Crystal & Symmetry & Method & Remark & Result \\
\hline
Ca3Au4Sn2 & C2/m & r2SCAN meta-GGA & - & interband ε_2 at 3 eV 7.4; interband ε_2 at 5 eV 6.1 \\
Zr3PdCu2 & P4/mmm & r2SCAN meta-GGA & - & minimum Zr–Cu interatomic distance 2.81 angstrom; minimum Zr–Pd interatomic distance 2.89 angstrom \\
CaMgIr2Ga2 & P-3m1 & r2SCAN meta-GGA & metallic, and in good metals electrons carry most of the heat & Pugh's ratio B/G 1.88; longitudinal wave velocity 4.14 km s⁻¹; shear wave velocity 2.31 km s⁻¹; average acoustic velocity 2.57 km s⁻¹; characteristic Debye temperature Θ 291 K; minimum lattice thermal conductivity κ_min 0.70 W m⁻¹ K⁻¹ \\
CsZnAmTe3 & Cmcm & r²SCAN+rVV10 & - & electronic density of states N(E_F) with SO coupling 0.51 per eV per atom \\